Computed values

compound, symmetry, case, theory, remark, result
4H-SiC, P63mc, "La on C's site, 4H polytype, hexagonal (h) C site, charge +2, 1 unpaired electron, La relaxed off the site, no free-carrier scattering, 1e20 defects/cm³", r2SCAN + T-matrix and Boltzmann transport, this method missed its lab check on dopants that give free carriers; leaves out scattering by the defect's spin or reorientation, average phonon-defect scattering rate at 2 THz due to the mass difference only 2.0 ns⁻¹; average phonon-defect scattering rate at 3 THz due to the mass difference only 18 ns⁻¹; average phonon-defect scattering rate at 4 THz due to the mass difference only 170 ns⁻¹; average phonon-defect scattering rate at 6 THz due to the mass difference only 230 ns⁻¹; average phonon-defect scattering rate at 8 THz due to the mass difference only 72 ns⁻¹; average phonon-defect scattering rate at 12 THz due to the mass difference only 77 ns⁻¹
β-gallium oxide, #12, "gallium-site chromium, octahedral Ga site, charge state +1, 2 unpaired electrons, no free-carrier scattering, 1×10²⁰ cm⁻³", PBEsol (partly with r2SCAN force constants) + T-matrix and Boltzmann transport, the same calculation in r2SCAN missed its lab check on dopants that give free carriers; leaves out scattering by the defect's spin or reorientation; the change in the bonds probably reaches beyond the atoms calculated; the longest shear waves are probably too slow; sensitive to a small gap between the defect's levels, average phonon-defect scattering rate at 1 THz due to the mass difference only 0.0059 ns⁻¹